Formula; Functional; Remark; Formation energy ΔE_f with respect to gaseous CH4 and H2 [eV]
CHCCHCHC on Ru(10-11); r2SCAN+rVV10//rev-vdW-DF2; the same calculation in rev-vdW-DF2 missed its lab check; 4.26